First-principles data

[DFT (r2SCAN)] B1 hafnium carbide, neutral missing Hf atom, 32-atom cell: DOS within ~0.4 eV of E_F = 0.230 states/eV per atom
[r²SCAN+SOC] Ta₃WMo₂ [Amm2, orthorhombic], neutral W antisite on the Ta site (next to 4 Mo, 6 Ta and 4 W), 24-atom cell: DOS within ~0.4 eV of E_F = 0.625 states/eV per atom
[DFT (r2SCAN)] Hf₂Ti₄C₃N₃ [C2, monoclinic], neutral missing C atom (site 2 of 3), 36-atom cell: DOS within ~0.4 eV of E_F = 0.293 states/eV per atom
[DFT (PBEsol)] HfZrCN [P3m1, trigonal], neutral missing C atom, 36-atom cell: DOS within ~0.4 eV of E_F = 0.296 states/eV per atom
[DFT (PBEsol)] Ga₄As₃Bi [Pmm2, orthorhombic]: DOS within ~0.4 eV of E_F = 0.043 states/eV per atom
[DFT (PBEsol)] Cu₃Sn [P6₃/mmc, hexagonal]: DOS within ~0.4 eV of E_F = 0.258 states/eV per atom
[DFT (PBE)] RuPtO₄ [Cmmm, orthorhombic], neutral missing Pt atom, 24-atom cell: DOS within ~0.4 eV of E_F = 0.540 states/eV per atom
[GFN1-xTB (tight binding)] Ti2WMoS8 [P3m1], Cl substituting for S (site 5 of 8), 1 in 24 (remark: doubtful: it relaxed to a cell whose proportions differ from the given one's by over 8%): DOS within ~0.4 eV of E_F = 0.340 states/eV per atom
[DFT (PBEsol)] L10 MnGa [P4/mmm]: DOS within ~0.4 eV of E_F = 0.520 states/eV per atom, near-E_F spin polarization = -30.41 %, largest atomic spin magnetic moment = 2.426 μ_B
[DFT (r2SCAN)] InPbTe₂ [R3̄m, rhombohedral] (remark: doubtful): DOS within ~0.4 eV of E_F = 0.420 states/eV per atom
[DFT (PBEsol)] Co3Fe [Pm-3m], neutral Fe-on-Co antisite, 32-atom cell: DOS within ~0.4 eV of E_F = 1.202 states/eV per atom, near-E_F spin polarization = -35.52 %, total spin moment per cell = 58.51 μ_B, largest atomic spin magnetic moment = 2.492 μ_B
[DFT (PBE)] Zr3CN [R32]: DOS within ~0.4 eV of E_F = 0.608 states/eV per atom
[DFT (PBE)] titanium nitride [I4/mmm, tetragonal]: DOS within ~0.4 eV of E_F = 0.428 states/eV per atom, free-carrier plasma energy averaged over all directions = 7.656 eV, ħω_p,ab = 7.655 eV, bare c-axis plasma frequency ω_p,c = 7.656 eV, direction-averaged ρλ = 6.035 10⁻¹⁶ Ω m², basal-plane resistivity scaling figure of merit (ρ_0λ) = 6.033 10⁻¹⁶ Ω m²; vs measured: TiN (Fm-3m): plasma energy 7 eV
[GFN1-xTB (tight binding)] Si2GeC [P-4m2]: DOS within ~0.4 eV of E_F = 0.111 states/eV per atom, mixing enthalpy with respect to P4̄m2 Ge₃C and P4̄m2 Si₃C = -238.8 meV/atom
[DFT (r2SCAN)] titanium phosphide [Fm3̄m, cubic], neutral missing Ti atom, 32-atom cell: DOS within ~0.4 eV of E_F = 0.573 states/eV per atom
[DFT (r2SCAN)] Hf2ZrTiN4 [P2/m], neutral Ti vacancy, 32-atom cell: DOS within ~0.4 eV of E_F = 0.286 states/eV per atom
[DFT (PBE)] Hf₂TiCN₂ [Imm2, orthorhombic], neutral Hf antisite on the Ti site, 30-atom cell: DOS within ~0.4 eV of E_F = 0.292 states/eV per atom
[vdW-DF-cx] CaZn₃Cu₂ [P6/mmm, hexagonal]: DOS within ~0.4 eV of E_F = 0.424 states/eV per atom
[PW91] ordered Sn₀.₂₅Ge₀.₇₅ [Fmm2, orthorhombic], neutral missing Ge atom (next to 3 Ge and 1 Sn), 32-atom cell (remark: doubtful: a label or description may not fit the structure that was computed): DOS within ~0.4 eV of E_F = 0.206 states/eV per atom
[DFT (LDA)] Nb₃Sb [P4₂/mmc, tetragonal], neutral interstitial C, under -2.4% of biaxial strain in the (001) plane, 32-atom cell: DOS within ~0.4 eV of E_F = 0.487 states/eV per atom
[DFT (PBEsol)] Hf₃ZrMoWN₆ [R3, rhombohedral], neutral missing Zr atom, 48-atom cell: DOS within ~0.4 eV of E_F = 0.403 states/eV per atom
[DFT (PBEsol)] body-centered cubic niobium (remark: doubtful): DOS within ~0.4 eV of E_F = 1.398 states/eV per atom
[DFT (LDA)] ordered Ta₀.₅Nb₀.₅Se₄ [P422, tetragonal]: DOS within ~0.4 eV of E_F = 0.272 states/eV per atom
[DFT (PBEsol)] Ti2GaC MAX phase [P63/mmc]: DOS within ~0.4 eV of E_F = 0.378 states/eV per atom
[DFT (PBEsol)] TiTaAl₂ [Amm2, orthorhombic], neutral missing Al atom (next to 4 Al, 6 Ta and 2 Ti), 24-atom cell: DOS within ~0.4 eV of E_F = 0.752 states/eV per atom
[DFT (PBE)] ordered Si₀.₅Sn₀.₅ [I4̄m2, tetragonal], Ga atom occupying a Sn lattice site (next to 2 Si and 2 Sn), 6.67% Ga: DOS within ~0.4 eV of E_F = 0.151 states/eV per atom
[PBE+D3(BJ)] Si₄GeC₃ [P4̄3m, cubic], neutral Ge self-interstitial, 32-atom cell: DOS within ~0.4 eV of E_F = 0.102 states/eV per atom
[DFT (PBE)] AlBSb₂ [P3m1, trigonal]: DOS within ~0.4 eV of E_F = 0.103 states/eV per atom
[PBE+D4] CuAgCd [Cmcm, orthorhombic]: DOS within ~0.4 eV of E_F = 0.346 states/eV per atom
[optB86b-vdW] HfNbS₄ [P3̄m1, trigonal]: DOS within ~0.4 eV of E_F = 0.344 states/eV per atom
[DFT (r2SCAN)] K2Pb3P [R-3m] (remark: doubtful): DOS within ~0.4 eV of E_F = 0.395 states/eV per atom
[DFT (PBEsol)] LaScSb [I4/mmm, tetragonal], neutral Sc antisite on the La site, 30-atom cell: DOS within ~0.4 eV of E_F = 1.363 states/eV per atom